Within HSE, MgCdZn₂TeS₃ in Cm (remark: doubtful: it includes the strain energy of another functional's geometry) is found to have a ΔE_mix vs. P4̄2m MgCdZn₂S₄ and P4̄2m MgCdZn₂Te₄ of 44.19 meV atom⁻¹.